Calculated properties

| compound | case | method | remark | Ga 1s XPS binding energy shift (initial-state approximation) referenced to the mean of all Ga sites in the defect-free film [eV] | ΔEB(Ga 1s, initial state) with respect to the same site in the defect-free cell [eV] |
|---|---|---|---|---|---|
| amorphous InGaZnO4 (cooled at 3 K/ps) | Ga atom (bonded to 4 O; 3.62 Å from the defect) at an O vacancy (charge +2; the missing O was bonded to 1 Ga and 2 Zn; nearest metals Ga at 2.0 Å, Zn at 2.1 Å, Zn at 2.7 Å, Ga at 3.1 Å and Ga at 3.1 Å) | r2SCAN | not checked against measurements; a learned potential made the glass; the structure isn't a minimum in HSE06; includes a lasting rearrangement of the glass; without the cell's charged background, about 0.2 eV higher per unit of positive charge; with the core hole its sign may differ | -0.27 | -0.30 |